First-principles data

| Formula | Symmetry | Case | Theory | Remark | Result |
|---|---|---|---|---|---|
| tetragonal WGeSi | I4mm, #107 | neutral germanium-on-silicon antisite (GeSi), 27-atom host supercell | PW91 | - | density of states within about 0.4 eV of the Fermi level 0.197 states/eV per atom |
| ferroelectric sodium nitrite | - | (110) face, 15.2 Å thin film | HSE06@PBE | - | electron affinity 2.63 eV |
| WMoS2Se2 | P3m1 | Fe substituting for Mo, 1 in 4 | DFT-HSE06 | - | computed gap between filled and empty levels 0.131 eV; net spin moment of the cell 2 μB; largest spin moment on one atom 3.006 μB |
| Na2HCl | - | film, in (11-20) orientation,, ~7 Å thick ({110} of the parent cubic lattice), outermost Cl replaced by I | DFT (LDA) | - | computed smallest direct gap 3.267 eV |
| BaPCl | Cc | - | LAK | doubtful: it includes the strain energy of another functional's geometry | energy of formation -1.23 eV per atom |
| orthorhombic ordered ZrSi0.5Ge0.5 | Pmn21, #31 | (010) face, 7.0 Å thin film | optB88-vdW | - | computed band gap 0.00 eV |
| bismuth oxide bromide (BiOBr) | - | lead substituting for bismuth (PbBi) in a sheet, 1/8 substitution | DFT-PBE | doubtful | ionization potential 7.09 eV |
| B20 AlPt | P213, #198 | (001) face, 7.3 Å thin film | DFT-r2SCAN | - | work function 4.55 eV |
| tetragonal AlNaSi | P4/nmm, #129 | (100) face, 8.1 Å thin film | AM05 | doubtful: it includes the strain energy of another functional's geometry | surface energy 0.72 J/m² |
| rhombohedral MnNi | R-3m, #166 | (10-10) face, 7.7 Å thin film | DFT-r2SCAN | doubtful | density of states within about 0.2 eV of the Fermi level 1.687 states/eV per atom |
| rhombohedral ordered In0.2Ga0.4Al0.4As | R3m, #160 | - | PET-MAD-S 1.6 (machine-learned potential) | - | energy of formation -0.48 eV per atom |
| Sc2O3 | P-3m1 | (0001) surface, 11.1 Å film | DFT-PBE | - | electron affinity 3.10 eV |
| Ga3SbS4 | I4/mmm | (100) surface, 8.2 Å film | DFT-PBE | - | surface energy 0.16 J/m² |
| orthorhombic ordered Ga0.8Al0.2As0.8Sb0.2 | Imm2, #44 | (100) face, 6.2 Å thin film | DFT-PBE | doubtful | work function 4.71 eV |
| 3R-Nb2CS2 | - | free-standing 2D crystal, number of layers: 1 | r2SCAN+D3(BJ) | doubtful | work function 5.74 eV |
| Hg2Zn2S3Se | P3m1 | - | Stillinger-Weber (force field) | - | bulk modulus 76 GPa |